Simulation summary

Crystal	Space group	System	Functional	Remark	Electron affinity [eV]
InNbO4	C2/m	(110) surface, 11.1 Å film	GGA-PBEsol	-	3.7
magnesium cadmium zinc oxide (Mg2CdZnO4)	P3m1	(11-20) face, 5.0 Å film	DFT-LDA	-	4.2
Hg2SiS4(101) slab	I-42m	15.1 Å film	HSEsol	-	4.5
Ga5PAs2Sb2(010) slab	Cm	4.1 Å film	GGA-PBEsol	-	3.8
pyrite-type RuSe2(001) slab	-	9.0 Å film	GGA-PBEsol	-	4.4
Pb5S2I6	C2/m	2D slab, 2 layers	r2SCAN+rVV10	-	3.9
BiAlO3	Pnma	(100) surface, 10.8 Å film	HSE	-	2.7
In4P2AsSb	P3m1	(11-20) surface, 4.3 Å film	HSE	-	3.3
InSb3Se6(010) slab	P2_1/m	6.1 Å film	HSEsol	doubtful	4.3
scandium sulfide (Sc2S3)	-	2D slab	TASK	-	4.6
perovskite YGaO3	Pnma	(100) surface, 8.3 Å film	HISS	-	2.7
Ga5P4Sb(010) slab	Cm	3.9 Å film	HSE12	-	3.3
TlHCl2	P2_1/m	2D slab, 3 layers	r2SCAN+rVV10	-	3.4
Bi2Sb4SeTe8	-	2D slab	r2SCAN+D3(BJ)-ATM	doubtful	4.3
tetragonal YNbO4	I41/a	(001) surface, 13.6 Å film	r2SCAN+D3(BJ)	-	3.4
barium zinc oxide (BaZnO2)	Pna2_1	(100) face, 9.5 Å film	r²SCAN	-	0.7
Pt2SSe3	-	2D slab	r²SCAN	-	4.4
cesium strontium zinc selenide (Cs2SrZn2Se4)	C2/m	(010) face, 8.5 Å film	WC	-	2.2
potassium silver gold sulfide (K2AgAuS2)	C2/m	(010) face, 9.5 Å film	HSE	-	2.1
cadmium cobalt fluoride (CdCo2F6)	P-31m	(10-10) face, 4.5 Å film	r²SCAN	-	3.8
Cd3HgS3Se	Cm	(010) surface, 10.4 Å film	GGA-PBEsol	-	4.5
barium calcium phosphide (BaCa2P2)	P-3m1	(10-11) face, 10.8 Å film	HISS	-	1.3
CoFCl	-	neutral Cl vacancy in a sheet, 36-atom cell	r²SCAN	doubtful: the cell isn't fully relaxed	5.0
Rb2PdN2O4Cl2(001) slab	Cmce	11.6 Å film	r2SCAN+SOC	-	3.9